Calculated properties

1. Ti3Mn8Al [P3m1, trigonal], neutral vacancy on the Ti sublattice (V_Ti) (next to 1 Al, 12 Mn and 3 Ti), 36-atom cell, from the pure elements: PBEsol formation energy E_f 4.5 eV
2. In2GaAl3Sb6 [P-4m2, tetragonal], neutral vacancy on the Sb sublattice (V_Sb) (site 3 of 3), 24-atom cell, from the pure elements: HSE06 (remark: doubtful: it includes the strain energy of another functional's geometry) formation energy E_f 3.3 eV
3. K3CoN6O12 [Fm-3], neutral O vacancy, 44-atom cell, from the pure elements: PBEsol formation energy E_f 2.2 eV
4. MgAg5Zn [P4/mmm, tetragonal], neutral Mg self-interstitial (Mg_i), 28-atom cell, from the pure elements: PBEsol formation energy E_f -0.8 eV